Simulation summary

formula	symmetry	case	theory	remark	result
layered hexagonal (held flat) GaN with Ca on 4.17% of the cation sites and Ge on 4.17% of the cation sites	-	stress-free, one quasi-random Ga44Ca2Ge2N48 cell	PBEsol	not checked against measurements	lattice constant a 3.338 Å; lattice constant c 4.686 Å
GaF$_{3}$(01$\bar{1}$2) surface at a six-coordinate site	-	ligand transfer F* + TiCl4 → Cl* + TiFCl3, which hands Cl to a top Ga atom (originally bonded to 6 F), periodic surface cell, 2.01 nm² in area	ωB97M-V//r2SCAN+rVV10	r2SCAN+rVV10 missed its lab check on barriers; a higher saddle may lie on the way; a more strongly bound state lies off this path; the saddle covers only part of the step; the saddle may be that of another motion	overall barrier (largest rise from any state to a later one, desorption included) 1.25 eV
HfZrO$_{4}$	Pc	hydrogen–vacancy defect pair (H$_{\mathrm{i}}$–Va$_{\mathrm{O}}$), on the O sublattice with 1 Hf and 2 Zr neighbours, average bond length 2.11 Å, total magnetization 1 μB for q = -2 and 0 μB for q = -3	HISS	a lower electronic state was found; such values missed their lab check	vertical photoionization energy (electron release from charge -3) 1.43 eV
breakdown of CH$_{3}$N(C)CHCNC already adsorbed on cobalt (0001) into CH$_{3}$N(C)CHC* and CN*	-	-	harmonic transition-state theory on rev-vdW-DF2	this method missed its lab check on barriers	log10 of the forward rate constant in s⁻¹ (200 °C) 8.5; log10 of the forward rate constant in s⁻¹ (300 °C) 9.3; log10 of the forward rate constant in s⁻¹ (400 °C) 9.9; log10 of the backward rate constant in s⁻¹ (300 °C, per site at unit coverages) 4.8
polar orthorhombic HfO$_{2}$ (space group Pca2_1) with 6.25% of the cations replaced by La and 6.25% by Ta	-	uniform switching through the tetragonal structure, (001) film, ε$_{biax}$ = -2%, one quasirandom Hf$_{28}$La$_{2}$Ta$_{2}$O$_{64}$ cell	PBEsol	not checked against measurements	switching barrier 58.6 meV per formula unit; energy of the reversed state relative to the start, with the dopants left in place -6.6 meV per formula unit; spontaneous polarization (half the charge switched along c) 57.4 μC/cm²
reaction Al(iPr-amd)Cl* → AlCl* + iPr-amd* on Al/Cu-terminated η2-CuAl(001) (axes b < c < a)	-	iPr-amd: N,N'-diisopropylacetamidinate	harmonic transition-state theory on RPBE//rev-vdW-DF2	DFT didn't follow the whole path	log10 of the forward rate constant in s⁻¹ (200 °C) 1.6; log10 of the forward rate constant in s⁻¹ (300 °C) 3.9; log10 of the forward rate constant in s⁻¹ (400 °C) 5.5; log10 of the backward rate constant in s⁻¹ (300 °C, per site at unit coverages) 2.0
bare (001) surface of C54-TiSi$_{2}$	-	C atom (bonded to 3 H and Si; one of 3 alike) of intact adsorbed SiMe3(OMe), adsorbed at an areal density of 0.64/nm²	r2SCAN ΔSCF on r2SCAN+rVV10 geometries	not checked against measurements; the thin slab distorts; the surface is metastable, as it has a lower form; at best metastable, as a reacted form is lower; a bond of the surface opens	initial-state part of the C 1s shift (relative to C bonded to 3 H and Si in gaseous SiMe3(OMe), after adding the adsorbate-free surface's work function) 0.91 eV
α-cristobalite SiO2(101) with 4.9 single silanols per nm²	-	surface O atom (bonded to Si, and to B of the adsorbate; 0.3 Å below the adsorbate-free surface's top heavy atom) beside the adsorbed product of the step O-H* + BBr3 → O-BBr2* + HBr, coverage 0.61 per nm²	r2SCAN on r2SCAN+rVV10 geometries	the product may have lower forms	Bader charge of O (ground state) -1.61 e; Bader charge of O (with the core hole, counting its charge) -0.93 e
Ag/Au(111) (single adatom, 1.5% biaxial compression)	-	-	PBEsol	not checked against measurements	hopping diffusion barrier in the easiest direction 0.085 eV
bare Ru(0001)	-	ordered monolayer of the thiol C18H38S (R-SH → RS* + ½ H2, R = octadecyl), 5.29 molecules per nm², 1 per cell	BEEF-vdW on rev-vdW-DF2 geometries	this kind of calculation missed its lab check; such changes were mostly too negative	change in work function on coating -2.26 eV
AuAl$_{2}$	Fm$\bar{3}$m	V_Al–B complex, 7 Al and 1 Au around B, with one Au hop giving V_Au + Au_Al	r2SCAN	rough, from a coarse k-mesh	relaxation volume -12.6 Å³
amorphous multicomponent oxide with In, Ga and Zn cations in a mole ratio of 2:1:1	-	O atom (bonded to 1 In, 1 Ga and 2 Zn; 3.04 Å from the defect) at an O vacancy holding one H (charge -1; as H on metal; the missing O was bonded to 3 In and 1 Zn; nearest metals In at 1.8 Å, In at 2.1 Å, Zn at 2.2 Å, In at 2.3 Å and Ga at 3.2 Å)	r2SCAN	not checked against measurements; a learned potential made the glass; it may ionize in a larger cell; metals trap two of the electrons, and in HSE06 such forms are almost never as stable as charge +1; without the cell's charged background, about 0.2 eV higher per unit of positive charge; with the core hole its sign may differ	initial-state O 1s binding-energy shift (relative to its element's mean in the defect-free film) -0.30 eV; initial-state O 1s binding-energy shift (relative to the same atom without the defect) -0.02 eV
Si3N4 on the polar faces of Al0.25Ga0.75N	-	Al atom (bonded to 4 N at 1.87 to 1.93 Å; 2.0 Å from the defect's centre; 3.1 Å into the Al0.25Ga0.75N from the interface at the N face (000-1) of Al0.25Ga0.75N) at interstitial H (charge +1; 5.1 Å into the Al0.25Ga0.75N from the interface at the N face (000-1) of Al0.25Ga0.75N) in a stack	r2SCAN ΔSCF on HSE06 geometries	atoms' shifts narrowly missed their lab check; one small model of the interface; the frozen core made Al's shifts 12% off in test molecules	core-level Al 2p binding-energy shift (relative to the mean line inside the Al0.25Ga0.75N without the defect) 0.58 eV
2×1-reconstructed Si(100) slab with both atoms of every dimer singly H-terminated	-	O atom (bonded to Mo, and to Si of the surface) of intact adsorbed MoOCl4, adsorbed at an areal density of 0.85/nm²	HSE06 ΔSCF on r2SCAN+rVV10 geometries	not checked against measurements; partly dissociated, with a bond stretched by over 18%; at best metastable, as a reacted form is lower; a bond of the surface opens	core-level O 1s binding-energy shift (relative to O bonded to Mo in gaseous MoOCl4) -3.61 eV
cubic ZnTe	-	selenium on the tellurium site (Se$_{\mathrm{Te}}$), chemical potentials referenced to the elemental phases	HSE06	not checked against measurements	formation energy with Fermi level in mid gap -0.48 eV; most stable charge with Fermi level in mid gap 0.00 e; formation energy with Fermi level at valence band top (charge 0) -0.48 eV
a Ge dangling bond (backed by two Si and one Ge) near the interface of SiO2 on relaxed Si0.5Ge0.5(001)	-	0.5 Å into the Si0.5Ge0.5 from interface 2, total charge 0, reaction: Ge-H + H2O → Ge-OH + H2	HSE06	one path at one site in one model; the products have a lower arrangement; not checked against measurements	reverse barrier 1.10 eV; reaction energy (final less initial state) 1.14 eV
amorphous In-Zn oxide (In:Zn = 5:1)	-	In atom (neighbours O at 2.10, 2.15, 2.16 and 2.23 Å; H at 1.86 Å; nearest metal Zn at 3.10 Å; 1.86 Å from the defect) at an O vacancy holding one H (charge 0; as H on metal; the missing O was bonded to 3 In; nearest metals In at 2.1 Å, In at 2.1 Å, In at 2.2 Å, In at 3.1 Å and Zn at 3.5 Å)	LAK on r2SCAN geometries	not checked against measurements; a learned potential made the glass; the structure isn't a minimum in HSE06; it may ionize in a larger cell; the isotropic part lacks core polarization; this form is never the stable one in HSE06	isotropic ¹¹⁵In hyperfine coupling 217 MHz; principal ¹¹⁵In hyperfine value (smallest in size) 206 MHz; principal ¹¹⁵In hyperfine value (middle in size) 206 MHz; principal ¹¹⁵In hyperfine value (largest in size) 240 MHz
an O vacancy with added H near the interface of amorphous Al2O3 on amorphous SiO2	-	0.5 Å into the amorphous Al2O3 from interface 2	HSE06	one site in one model	net spin moment (charge state +1) 0.00 μB; length of the H atom's shortest bond, to Al (charge state +1) 1.685 Å; intrinsic atomic orbital (IAO) charge of the H atom (charge state +1) -0.29 e
initially bare cubic TaN(100), then modified (N replaced by O: 10.4 per nm²)	-	recoil ejection of O from the surface, topmost O, bonded to 2 Ta atoms of the slab, initial velocity along the outward normal, 0.77 nm² supercell, T = 0 K	r2SCAN+rVV10 on r2SCAN geometries	not checked against measurements	frozen-atom removal energy (to take neutral O far away with every atom frozen) 8.80 eV
m-HfO$_{2}$	-	silicon–calcium defect pair (Si$_{\mathrm{Hf}}$–Ca$_{\mathrm{Hf}}$), charge -1, spin 1/2, about C1 symmetry, nucleus: Hf with 7 O at 1.99 to 2.27 Å, 2.24 Å from the atom with the most spin	HSE06	this charge is never the stable one; the isotropic part lacks core polarization	isotropic ¹⁷⁷Hf hyperfine coupling a -20.7 MHz; axial ¹⁷⁷Hf hyperfine coupling b (A∥ = a + 2b) -0.77 MHz
P substituting for Al at the coincidence interface of Al3Sc(111) with Ti-terminated TiN(111)	-	substituting for Al 1.1 Å from the interface plane, one solute atom per 0.87 nm², matched at 1:4 surface cells, rotated by 0°, TiN strained by -3.4% and -3.4%	r2SCAN	not checked against measurements; an idealized interface, with no sites tried inside the TiN	segregation energy from a substitutional site in bulk Al3Sc (negative if bound) -0.67 eV
amorphous multicomponent oxide with In, Ga and Zn cations in a mole ratio of 2:1:3	-	O atom (bonded to 1 In, 2 Ga and 1 Zn; 3.99 Å from the defect) at interstitial H (charge +1; as a hydroxyl; nearest metals Zn at 2.4 Å, In at 2.5 Å, Zn at 2.7 Å, In at 2.7 Å and Ga at 3.0 Å)	LAK on r2SCAN geometries	such values missed their lab check; a learned potential made the glass; includes a lasting rearrangement of the glass	quadrupole coupling C_Q of ¹⁷O 2.80 MHz
C	Fd$\bar{3}$m	oxygen on a lattice site (O$_{\mathrm{C}}$), net charge -2, Cs with pseudo-C2v symmetry	RPBE at r2SCAN's lattice	-	mean distance from O to 2 C neighbours (for the defect's O) 1.383 Å
RuCp2 adsorbed on bare Nb(110)	-	coverage 0.81 per nm², intact	r2SCAN+rVV10	partly dissociated, with a bond stretched by over 18%	deformation energy of the surface 0.67 eV; deformation energy of the adsorbate 7.67 eV; interaction energy of the deformed adsorbate and surface -11.68 eV; nonlocal dispersion term of the adsorption energy -0.96 eV